Computed values

C16H12O2S2 (P21/c) by r2SCAN+rVV10 → mean Bader basin volume (C) 10.0 Å³, mean Bader basin volume (H) 6.6 Å³, mean Bader basin volume (O) 14.1 Å³, mean Bader basin volume (S) 27.6 Å³
C14H8AgN3O3 (P-1) by r2SCAN+rVV10 → mean Bader basin volume (Ag) 22.4 Å³, mean Bader basin volume (C) 11.5 Å³, mean Bader basin volume (O) 15.2 Å³, mean Bader basin volume (N) 10.8 Å³, mean Bader basin volume (H) 6.0 Å³
Sc4GaO (Cmcm) by r²SCAN → mean Bader basin volume (Sc) 15.0 Å³, mean Bader basin volume (Ga) 34.1 Å³, mean Bader basin volume (O) 11.8 Å³
CuMg2Se3 (P63/mcm) by r²SCAN → mean Bader basin volume (Cu) 16.0 Å³, mean Bader basin volume (Mg) 6.1 Å³, mean Bader basin volume (Se) 33.0 Å³